Computed values

## isolated system of one neutral niobium atom and one neutral mercury atom, lowest-energy state found, μ > 0 for Hg(δ+) polarity
scalar-relativistic r2SCAN results
dipole moment at a separation of 2.4 Å: 0.23 D
dipole moment at a separation of 2.6 Å: 0.44 D
dipole moment at a separation of 2.8 Å: 0.46 D

## gaseous Ge(NMe2)4, name: tetrakis(dimethylamino)germane
ωB97M-V without VV10//ωB97X-D3(BJ) results
permanent dipole moment (PDM): 0.00 D

## gaseous HfCl3
PBE0-D3(BJ) results
static dipole moment: 0.00 D
energy of the highest occupied molecular orbital (HOMO): -6.13 eV
theoretical E_LUMO − E_HOMO: 3.63 eV
vibrational energy at 0 K: 8.3 kJ mol⁻¹
S°(298 K): 347 J/(mol K)

## gaseous SiClBrI, name: bromochloroiodosilyl radical
ωB97M-V without VV10//ωB97X-D3(BJ) results
permanent dipole moment (PDM): 0.55 D

## gaseous Ge(NHtBu)4
PBE0-D3(BJ) results
dipole moment of the molecule, μ: 0.86 D
HOMO eigenvalue: -6.13 eV
theoretical ΔE_HOMO-LUMO: 5.81 eV
zero-point vibrational correction: 1455.4 kJ mol⁻¹
S°(298 K): 754 J/(mol K)
wavenumber of the strongest IR-active mode in the harmonic approximation: 1262 1/cm

## gaseous SnMeF, name: fluoro(methyl)tin
ωB97M-V without VV10//ωB97X-D3(BJ) results
permanent dipole moment (PDM): 2.82 D

## gaseous CuCl(OH2), name: aquachlorocopper
ωB97M-V without VV10//ωB97X-D3(BJ) results
permanent dipole moment (PDM): 8.48 D

## gaseous RhMe(CO), name: carbonyl(methyl)rhodium
ωB97M-V without VV10//ωB97X-D3(BJ) results
permanent dipole moment (PDM): 2.87 D

## gaseous [GaI3]2
PBE0-D3(BJ) results
dipole moment of the molecule, μ: 0.59 D
HOMO eigenvalue: -7.71 eV
theoretical ΔE_HOMO-LUMO: 4.50 eV
zero-point vibrational correction: 12.7 kJ mol⁻¹
S°(298 K): 573 J/(mol K)
wavenumber of the strongest IR-active mode in the harmonic approximation: 213 1/cm

## gaseous Al(NH2NH)Cl2
ωB97X-D3(BJ) results
electric dipole magnitude: 4.66 D

## isolated system of one neutral antimony atom and one neutral mercury atom, lowest-energy state found, μ > 0 for Hg(δ+) polarity
scalar-relativistic r2SCAN results
dipole moment at a separation of 0.9 Å: 1.60 D
dipole moment at a separation of 1 Å: -2.19 D
dipole moment at a separation of 1.1 Å: -0.90 D
dipole moment at a separation of 1.2 Å: -0.29 D
dipole moment at a separation of 1.3 Å: -0.15 D
dipole moment at a separation of 1.4 Å: 0.36 D

## gaseous ZnMe(NMe2)
PBE0-D3(BJ) results
dipole moment of the molecule, μ: 0.43 D
HOMO eigenvalue: -5.56 eV
theoretical ΔE_HOMO-LUMO: 5.18 eV
zero-point vibrational correction: 305.9 kJ mol⁻¹
S°(298 K): 372 J/(mol K)
wavenumber of the strongest IR-active mode in the harmonic approximation: 2948 1/cm